Computed values

Crystal & Symmetry & experimental value & Method & Remark & Calculated energy band gap [eV] \\
\hline
NaPbClF2 & Cmcm & - & HSE & - & 5.31 \\
LiGaSnF6 & P312 & - & HSE & - & 5.21 \\
KNa2FeO3 & Pnma & - & HSE & - & 4.11 \\
La2NiZrS5 & Cmc2_1 & - & HSE & - & 0.47 \\
Rb2PoBr2Cl4 & I4/m & - & HSE & - & 3.65 \\
MgInTiS4 & Imma & - & HSE & - & 1.64 \\
ZnSiSb2 & I-42d & - & GW (G0W0@r2SCAN) & - & 1.24 \\
PrCrB4 & Pbam & - & HSE & 4f levels left out & 0.00 \\
MgAl2O4 & P3m1 & - & HSE & - & 6.68 \\
Sc2Zr4In3 & C2/m & - & r²SCAN & - & 0.00 \\
Ti2Ta4Si3C3 & C2/c & - & r²SCAN & - & 0.00 \\
BaRuSi & Cmcm & - & HSE & - & 0.00 \\
gamma-TeO2 & - & TeO2 (amorphous): optical gap 3.79 eV (UV optical absorption) & HSE & - & 4.25 \\
Mn4(P4O13)(PO4)(P2O7) & P-1 & - & r2SCAN+U & - & 0.92 \\
C16H4N2S2F6 & P-1 & - & HSE & - & 2.94 \\
KNa3Pa4O12 & Im-3 & - & HSE & - & 5.01 \\